Simulation summary

Calculations on Co4Fe3 (Cm) with r²SCAN + SOC yield a magneto-crystalline anisotropy energy density K_MCA of 0.064 MJ/m³, a MAE of 0.0045 meV per magnetic atom and a spin-only magnetisation of 2.37 T.